formula  space group  case  measured  method  result
GaLu3N  Pm-3m  at the lattice parameters of Sc3GaN  -  r²SCAN  average nearest-neighbor distance ⟨d_NN⟩ 2.365 Å; average distance from the Lu site to its 2 nearest neighbors 2.184 Å
carbon dioxide  Cc  -  CO2 (solid, Pa-3): refractive index = 1.41 (at 589 nm)  HSE06+BSE  binding energy of the first direct exciton 1.648 eV; lowest optically allowed excitonic transition energy 8.031 eV; RI at 589 nm (incl. excitons) 1.792
MgSc2SiO6  R-3  -  -  SCAN+rVV10  conduction-band effective mass 1.84 m0
Zr2SiP3  P-4m2  -  -  HSE  density of states N(E) averaged over approximately E_F ± 0.2 eV 0.209 states/eV per atom